Formula, Space group, Case, Functional, Surface energy σ [J m-2]
CaCoGa5, P4/mmm, "(113) surface, no spin", r2SCAN, 1.0